Computed values

| Crystal | Symmetry | Case | Theory | Result |
|---|---|---|---|---|
| Ba4CuAgIn2O8 | I4/mmm | - | SOGGA | density of electronic states g(E) within roughly 0.4 eV on either side of the Fermi level 0.340 states/eV per atom |
| Pd7GeSi6 | P4/mmm | on the lattice of Co7GeSi6 | DFT-PBEsol | density of electronic states g(E) within roughly 0.4 eV on either side of the Fermi level 0.233 states/eV per atom |
| orthorhombic CuLa2O4 | - | - | mBEEF | density of electronic states g(E) within roughly 0.4 eV on either side of the Fermi level 0.143 states/eV per atom |
| Ag2CuNTe4 | I-42m, tetragonal | - | DFT-PBEsol | density of electronic states g(E) within roughly 0.4 eV on either side of the Fermi level 0.606 states/eV per atom; ΔE relative to the I-4 configuration 49.23 meV atom⁻¹ |